Simulation summary

compound, symmetry, theory, result
NaCa2AcO4, I4/mmm, r²SCAN shifted to the HSE06 gap, long-wavelength refractive index 1.84; high-frequency dielectric constant 3.39; refractive index at 589 nm 1.87; optical anisotropy Δn in the long-wavelength limit 0.005; birefringence Δn at 589 nm 0.006; Abbe no. 40
Rb2YZn3F12, R-3m, r2SCAN meta-GGA, heat of formation -2.96 eV/atom